DFT results

Within LDA, the strontium gallium niobium oxide Sr2GaNbO6 [I4/m] (remark: doubtful) is found to have a mean electron effective mass of 1.46 m_e.